Simulation summary

Sc6Sn2O (P-3m1)
functional: HISS
density of states within about 0.4 eV of the Fermi level: 0.765 states/eV per atom

Zr6CoSi2 (P31m), neutral Si vacancy, 27-atom cell
functional: HSE06 hybrid DFT
density of states within about 0.4 eV of the Fermi level: 0.840 states/eV per atom